First-principles data

- gas-phase dissociation SbCl2(SMe) → SbCl(SMe) + Cl: r2SCAN-D4//ωB97X-D3(BJ) (remark: not checked against measurements) 0 K bond dissociation energy 3.39 eV
- gas-phase dissociation AlH(iBu) → AlH + iBu: r2SCAN-D4//ωB97X-D3(BJ) (remark: not checked against measurements) 0 K bond dissociation energy 1.92 eV
- splitting of a free IrF6 molecule into neutral IrF5 and F fragments: B2GP-PLYP-D3(BJ)//ωB97X-D3(BJ) (remark: not checked against measurements; includes a large, rough spin-orbit shift) 0 K bond dissociation energy 3.07 eV
- the gas-phase dissociation CHCl2I → CHClI + Cl: B2GP-PLYP-D3(BJ)//ωB97X-D3(BJ) (remark: not checked against measurements) 0 K bond dissociation energy 3.06 eV
- gas-phase dissociation SbH2(OMe) → SbH2 + OCH3: r2SCAN-D4//ωB97X-D3(BJ) (remark: not checked against measurements) 0 K bond dissociation energy 2.50 eV
- splitting of a free ZrH2F molecule into neutral ZrHF and H fragments: r2SCAN-D4//ωB97X-D3(BJ) (remark: not checked against measurements) 0 K bond dissociation energy 3.04 eV
- the gas-phase dissociation AlCl2(OtBu) → AlCl(OtBu) + Cl: B2GP-PLYP-D3(BJ)//ωB97X-D3(BJ) (remark: not checked against measurements) 0 K bond dissociation energy 4.98 eV
- cleavage of the Co(SiH3)(CO)–CO bond in gas-phase Co(SiH3)(CO)2: ωB97M-V//ωB97X-D3(BJ) (remark: not checked against measurements; a ground state's spin is unsure) 0 K bond dissociation energy 0.77 eV